DFT results

| compound | space group | system | theory | remark | result |
|---|---|---|---|---|---|
| Ge3STe2 | Cm, no. 8 | - | DFT-PBEsol | - | lowest zone-centre optic mode frequency (negative when imaginary) 50.31 cm^-1 |
| KAuSe | Cmcm, no. 63 | - | DFT-HSE06 | - | theoretical energy band gap 2.8 eV |
| TaS2 | R-3m | at 0.5 GPa | rev-vdW-DF2 | - | density of states within about 0.2 eV of the Fermi energy 0.498 states/eV per atom |
| Ti4O5 | I4/m, no. 87 | -2% biaxial strain in the (100) plane | DFT-PBEsol | - | density of states within about 0.2 eV of the Fermi energy 0.450 states/eV per atom; strain energy 7.877 meV/atom; avg. in-plane stress (+ = tension) -6.934 GPa |
| Bi2Se | P-3m1, no. 164 | - | OFR2 | doubtful: it includes the strain energy of another functional's geometry | enthalpy of formation -0.2 eV per atom |
| SrCu3Ge4O12 | Im-3 | +2% biaxial strain in the (001) plane | DFT-PBEsol | - | net spin moment 0.1 Bohr magnetons per atom |
| LaCrO4 | C2/c, no. 15 | - | MACE-MPA-0 (machine-learned potential) | - | lowest zone-centre optic mode frequency (negative when imaginary) 84.22 cm^-1 |
| Ga3Al5N7Sb | P3m1 | - | PET-OMat-S (machine-learned potential) | - | cell volume per atom 13 Å3/atom |
| Zr7TiSi8 | Cm | - | DFT-r2SCAN | - | average Ti-site bond length (7 nearest neighbors) 2.732 Å |
| Sr3PbSn2O9 | P-3m1 | at 16 GPa | DFT-HSE06 | - | cell volume per atom 13 Å3/atom |
| C12H12Cl4N2Pd | P-1, no. 2 | - | rev-vdW-DF2 | doubtful: it includes the strain energy of another functional's geometry | enthalpy of formation -0.2 eV per atom |
| Hf3VRh4 | I4/mmm, no. 139 | - | DFT-r2SCAN | doubtful | compression modulus 188 GPa |